{"compound": "Co6GaAl5", "space_group": "Cmmm", "system": "(001) surface, ending in half a plane of GaAl2 over 3 Co", "method": "r2SCAN", "work function Φ [eV]": 4.37}